{"compound": "MoFe3Pt12", "space_group": "#123", "method": "DFT (r2SCAN)", "saturation magnetic polarisation Js [T]": 0.038, "spin polarization at the Fermi level [%]": 12}
{"compound": "ThCo2Sn2", "space_group": "#129", "method": "DFT (r2SCAN)", "Drude plasma energy ħΩ_p [eV]": 2.01, "rms electron group velocity at EF [×10⁵ m/s]": 2.37, "product of resistivity and mean free path [×10⁻¹⁶ Ω m²]": 31.7, "minimum plasma energy ħω_p [eV]": 1.82, "largest principal value of ωp [eV]": 2.11, "product of bulk resistivity and mean free path (ρ0λ) along the optimal axis [×10⁻¹⁶ Ω m²]": 30.5}
{"compound": "Sc2GaAl2", "space_group": "#127", "method": "DFT (r2SCAN)", "per-atom electron population of the occupied Al(3p) states": 2.4, "Al 3p-band center vs. EF (occupied states) [eV]": -2.93}
{"compound": "WCrNi14", "space_group": "#123", "method": "DFT (r2SCAN)", "nearest-neighbour Ni–Ni distance [Å]": 2.47, "dNN(Cr–Ni) [Å]": 2.50, "dNN(W–Ni) [Å]": 2.50}
{"compound": "NbWMo2", "space_group": "P4/mmm", "method": "DFT (r2SCAN)", "optical dielectric constant (real part, 633 nm)": -2.8, "imaginary dielectric function ε2(633 nm)": 24}
{"compound": "AgGa2Te3I", "space_group": "#8", "method": "r2SCAN+rVV10", "energy above the hull (EAH) [meV/atom]": 22, "E_coh per atom [eV per atom]": 2.96, "theoretical density [g cm⁻³]": 5.53, "ΔHf (incl. SOC) [eV per atom]": -0.351}
{"compound": "Sc3ZrIr", "space_group": "#12", "method": "DFT (r2SCAN)", "dNN(Sc–Ir) [Å]": 2.70, "nearest-neighbour Zr–Zr distance [Å]": 3.05}
{"compound": "Ba2Ca2OSe2F2", "space_group": "#139", "method": "DFT (r2SCAN)", "m* of holes parallel to the (001) plane [m₀]": 3.1, "mh* along c [m₀]": 4.1}
{"compound": "BaAgAlSn2", "space_group": "#119", "method": "DFT (r2SCAN)", "ε2 at 0.5 eV excluding the intraband (Drude) term": 50, "ε2 at 0.75 eV excluding the intraband (Drude) term": 27, "ε2 at 1 eV excluding the intraband (Drude) term": 19, "ε2 at 1.25 eV excluding the intraband (Drude) term": 23, "ε2 at 1.5 eV excluding the intraband (Drude) term": 24, "ε2 at 2 eV excluding the intraband (Drude) term": 24}
{"compound": "ZrNi2Al5", "space_group": "#139", "method": "DFT (r2SCAN)", "per-atom electron population of the occupied Zr(4d) states": 3.6, "Zr 4d-band center vs. EF (occupied states) [eV]": -2.22, "per-atom electron population of the occupied Ni(3d) states": 9.0, "Ni 3d-band center vs. EF (occupied states) [eV]": -2.41, "per-atom electron population of the occupied Al(3p) states": 2.2, "Al 3p-band center vs. EF (occupied states) [eV]": -3.93}
{"compound": "Sc2Zr3N4", "space_group": "#164", "method": "hybrid DFT (HSE06)", "computed VBM–CBM gap [eV]": 0.00}
{"compound": "CmMnAsO", "space_group": "#129", "method": "DFT (r2SCAN)", "Cm spin moment magnitude (with SOC) [μB]": 6.17, "absolute value of the spin moment μS at the Mn site (SOC included) [μB]": 3.82}
{"compound": "BaGeS2", "space_group": "#14", "method": "r2SCAN+rVV10", "ΔHf [eV per atom]": -1.42}
{"compound": "Pt6AgSb", "space_group": "Fm-3m", "method": "DFT (r2SCAN)", "mean atoms-in-molecules (AIM) basin volume for Pt [Å^3]": 16.7, "mean atoms-in-molecules (AIM) basin volume for Ag [Å^3]": 13.6, "mean atoms-in-molecules (AIM) basin volume for Sb [Å^3]": 14.5}
{"compound": "Sc3Cu4Ga2", "space_group": "#164", "method": "DFT (r2SCAN)", "Sc 3d contribution to N(EF) in states per eV per Sc atom": 0.62, "Cu 3d contribution to N(EF) in states per eV per Cu atom": 0.069, "Ga 4s contribution to N(EF) in states per eV per Ga atom": 0.011, "Ga 4p contribution to N(EF) in states per eV per Ga atom": 0.16}
{"compound": "Ba3ZnP3", "space_group": "#64", "method": "r2SCAN+rVV10", "density of states at the Fermi energy [per eV per atom]": 0.79}
{"compound": "Sc5SbSe5", "space_group": "C2/m", "method": "DFT (r2SCAN)", "elastic tensor component C11 [GPa]": 130, "elastic tensor component C12 [GPa]": 24.8, "elastic tensor component C13 [GPa]": 40.3, "elastic tensor component C22 [GPa]": 171, "elastic tensor component C23 [GPa]": 25.7, "elastic tensor component C33 [GPa]": 140}
{"compound": "ScH2Br3", "space_group": "#194", "method": "r2SCAN+rVV10", "energy above the hull (EAH) [meV/atom]": 55, "E_coh per atom [eV per atom]": 3.47, "theoretical density [g cm⁻³]": 3.03}
{"compound": "LaCuF6", "space_group": "#148", "method": "DFT (r2SCAN)", "elastic tensor component C15 [GPa]": -17.7}
{"compound": "HfRhCu2", "space_group": "#139", "method": "DFT (r2SCAN)", "density of states at the Fermi energy [per eV per atom]": 0.32}
{"compound": "C24H18Cl4Mn2N12", "space_group": "#2", "method": "r2SCAN+rVV10", "energy separation to the next valence band of the same spin [eV]": 0.00}
{"compound": "ScHf2Zr3N6", "space_group": "C2/m", "method": "DFT (r2SCAN)", "density of states at the Fermi energy [per eV per atom]": 0.27}
{"compound": "CoNiSi4", "space_group": "#166", "method": "DFT (r2SCAN)", "CIE 1976 lightness": 66, "a* (CIELAB colour)": -3, "color parameter b*": -9, "CIELAB chroma C*": 10}
{"compound": "Pt2Cu5Au2", "space_group": "C2/m", "method": "DFT (r2SCAN)", "mean atoms-in-molecules (AIM) basin volume for Pt [Å^3]": 17.5, "mean atoms-in-molecules (AIM) basin volume for Cu [Å^3]": 10.8, "mean atoms-in-molecules (AIM) basin volume for Au [Å^3]": 17.2}